Computed values

- amorphous SiO2 with 4.1 OH groups/nm², surface O atom (bonded to Si, and to Zr of the adsorbate; 0.5 Å below the adsorbate-free surface's top heavy atom; one of 2 alike) beside the adsorbed product of the step O-H* + O-ZrCl3* → (O)2ZrCl2* + HCl (earlier: ZrCl4 binds at O-H and loses Cl as HCl), adsorbate coverage of 0.69 per nm²: r²SCAN+rVV10 (remark: one small patch, and a learned potential made the glass; the surface is metastable, as it has a lower form; the product may have lower forms) internuclear distance of the oxygen-silicon bond 1.62 Å, r(O_surf–Zr_ads) 1.91 Å